Compound  Case  Method  Remark  Intrinsic-atomic-orbital (IAO) charge of Al (ground state) [e]
Al2O3 on Al0.25Ga0.75N(0001)  Al atom (bonded to 3 N at 1.85 to 1.88 Å; 2.0 Å from the defect's centre; 3.4 Å into the Al0.25Ga0.75N from the interface at the Ga face (0001) of Al0.25Ga0.75N) at an N vacancy (charge +1; 4.0 Å into the Al0.25Ga0.75N from the interface at the Ga face (0001) of Al0.25Ga0.75N) in a stack  HSE06  one small model of the interface; the glass has partly ordered  0.95